* Fe3Ni2 in P4/mmm: r²SCAN absorption of a small sphere in water (400 to 700 nm) 14 μm²/μm³, absorption of a small sphere in water (700 to 1350 nm) 5.6 μm²/μm³
* AlIn2Mg9 in #123: r²SCAN absorption of a small sphere in water (400 to 700 nm) 7.0 μm²/μm³, absorption of a small sphere in water (700 to 1350 nm) 1.6 μm²/μm³